Computed values

Q: What does DFT (LDA) give for CsUCuSe$_{3}$ (Cmcm) ((100) in-plane biaxial strain of +1.5%)?
A: The D(E) averaged from about 0.4 eV below to about 0.4 eV above E$_{F}$ is 1.094 states/eV per atom, the spin polarisation in the vicinity of the Fermi level is 97.23 %, the largest local spin magnetic moment μ$_{spin}$ is 1.849 μB, the strain energy is 3.282 meV/atom and the average in-plane stress (σ$_{xx}$ + σ$_{yy}$)/2 (tensile > 0) is 1.250 GPa.

Task: estimate the DFT (PBEsol) result for Nb$_{2}$P (Pnma).
Answer: D(E) averaged from about 0.4 eV below to about 0.4 eV above E$_{F}$ 0.610 states/eV per atom